Calculated properties

r²SCAN predicts that Mg$_2$Pd$_4$GaSn [R$\bar{3}$m, rhombohedral] has a DOS at E$_F$ of 0.29 per eV per atom.